Relaxed structures from a DFT study of the gas-phase ligand exchange Ti(C2H5)Cl3 + Zn(C2H5)2 → Ti(C2H5)2Cl2 + Zn(C2H5)Cl

They can include metastable forms and fragments. Learned potentials proposed many of the starting structures.

A free molecule (4 C, 2 Cl, 10 H and 1 Ti atoms, singlet), relaxed in ωB97X-D3(BJ):
17
pbc="F F F"
Ti -0.234 -0.539 -0.141
C -0.38 0.452 1.621
H -0.821 1.437 1.379
H 0.66 0.617 1.959
C -1.211 -0.326 2.642
H -1.287 0.215 3.601
H -0.765 -1.311 2.856
H -2.237 -0.496 2.279
C 0.888 0.67 -1.318
H 1.842 0.813 -0.777
H 0.361 1.642 -1.343
C 1.089 0.078 -2.714
H 1.596 -0.899 -2.666
H 1.705 0.736 -3.349
H 0.127 -0.07 -3.23
Cl 0.922 -2.38 0.219
Cl -2.252 -0.639 -1.019

The products' complex (6 C, 3 Cl, 15 H, 1 Ti and 1 Zn atoms, singlet), relaxed in ωB97X-D3(BJ):
26
pbc="F F F"
Ti 1.434 -0.833 -0.417
C 2.066 0.176 -2.071
H 3.049 -0.223 -2.364
H 2.165 1.246 -1.827
C 0.992 -0.091 -3.127
H 0.872 -1.171 -3.318
H 1.244 0.382 -4.09
H 0.011 0.309 -2.821
Cl 2.402 -2.771 -0.925
Cl -0.725 -1.987 -0.267
Cl 0.068 1.154 0.169
Zn -1.881 -0.09 0.298
C 2.607 -0.416 1.197
H 3.608 -0.834 1.012
H 2.684 0.676 1.316
C 1.904 -1.089 2.376
H 1.789 -2.174 2.215
H 2.471 -0.96 3.314
H 0.9 -0.666 2.549
C -3.712 0.443 0.736
H -4.359 0.178 -0.118
H -4.06 -0.183 1.576
C -3.855 1.932 1.078
H -3.538 2.577 0.243
H -4.899 2.202 1.318
H -3.24 2.214 1.949

The reactants' complex (6 C, 3 Cl, 15 H, 1 Ti and 1 Zn atoms, singlet), relaxed in ωB97X-D3(BJ):
26
pbc="F F F"
Ti 1.56 0.332 -0.385
C 1.142 0.739 -2.339
H 1.53 1.778 -2.337
H 1.883 0.105 -2.86
C -0.245 0.64 -2.943
H -0.24 0.953 -4.001
H -0.62 -0.393 -2.903
H -0.959 1.283 -2.406
Cl 0.035 1.868 0.222
Cl 0.76 -1.779 -0.931
Cl 3.704 0.851 -0.379
Zn -0.475 -0.722 1.114
C 1.465 -0.591 1.806
H 2.369 -0.972 1.286
H 1.186 -1.493 2.389
C 1.817 0.558 2.752
H 2.202 1.437 2.211
H 0.931 0.9 3.31
H 2.59 0.266 3.482
C -2.403 -1.001 1.182
H -2.835 -0.39 1.993
H -2.61 -2.052 1.448
C -3.067 -0.65 -0.159
H -2.896 0.404 -0.434
H -4.159 -0.807 -0.135
H -2.668 -1.264 -0.983
